DFT results

When Ca5B3O9F in Cm (-1.5% uniaxial strain along [010]) is calculated with DD-r²SCANH, the theoretical band gap E_g is 8.07 eV.

When MgInAlSe₄ in I4̄ (+1% (110) biaxial strain) is calculated with r2SCAN, the min. optical phonon freq. at Γ (imag. as negative) is 69.97 cm-1, the average high-frequency dielectric constant is 5.293 and the static refractive index n(0) averaged over directions is 2.301.

We ran optB88-vdW on Be₂SnPbPAs₃ in P1 (remark: doubtful: it includes the strain energy of another functional's geometry) and found that its formation energy is -0.13 eV/atom.

When HfAuAl in F4̄3m is calculated with r2SCAN, the density is 11.02 g/cc, the ⟨d_NN⟩ is 2.701 Å, the lattice parameter a is 6.237 Å and the mean bond length between the Hf site and its 4 nearest neighbours is 2.701 Å.